LiSr3RuO6 (space group R-3c) was studied in the RPA on the spins' coupling (on r2SCAN+U's orbitals), where its FM stabilisation energy in the random-phase approximation (RPA) equals -20 meV per magnetic atom.
Within the RPA on the spins' coupling (on r2SCAN+U's orbitals), tetragonal CuCr2O4 (space group I41/amd) is found to have a FM stabilisation energy in the random-phase approximation (RPA) of -69 meV per magnetic atom.
Within the RPA on the spins' coupling (on r2SCAN+U's orbitals), La3FeO6 (space group Cmc21) (remark: too small to rank the orders) is found to have a FM stabilisation energy in the random-phase approximation (RPA) of 0.0 meV per magnetic atom.
Within the RPA on the spins' coupling (on r2SCAN+U's orbitals), NbV3O8 (space group Cm) is found to have a FM stabilisation energy in the random-phase approximation (RPA) of -8 meV per magnetic atom.
TlMnF4 (space group C2/c) was studied in the RPA on the spins' coupling (on r2SCAN+U's orbitals), where its FM stabilisation energy in the random-phase approximation (RPA) equals 0.0 meV per magnetic atom.
Within the RPA on the spins' coupling (on r2SCAN+U's orbitals), MgCo4(TeO3)4Br2 (space group C2/c) (remark: too small to rank the orders) is found to have a FM stabilisation energy in the random-phase approximation (RPA) of -4 meV per magnetic atom.
NiMnF6 (space group R-3) was studied in the RPA on the spins' coupling (on r2SCAN+U's orbitals) (remark: too small to rank the orders), where its FM stabilisation energy in the random-phase approximation (RPA) equals 3 meV per magnetic atom.
Within the RPA on the spins' coupling (on r2SCAN+U's orbitals), PbMn2O6 (space group P-31m) is found to have a FM stabilisation energy in the random-phase approximation (RPA) of -9 meV per magnetic atom.